First-principles data

With DFT (LDA), we obtain for LiLuSiCO<sub>6</sub> (R3) (remark: doubtful: the cell and its end members may not have kept one structure) a ΔE<sub>mix</sub> vs. R-3 LiLuC<sub>2</sub>O<sub>6</sub> and R-3 LiLuSi<sub>2</sub>O<sub>6</sub> of 147.8 meV atom⁻¹.